Computed values

| Compound | Symmetry | Case | Functional | Remark | ⁵³Cr quadrupole coupling constant [MHz] |
|---|---|---|---|---|---|
| HfZrO4 | Pc | Cr on Hf's site, polar orthorhombic phase, Hf and Zr in alternate (001) planes, charge -1, spin 3/2, about C1 symmetry, nucleus: Cr with 6 O at 1.94 to 2.21 Å, part of the defect and with the most spin | PBEsol on HSE06 geometries | not checked against measurements | -6.20 |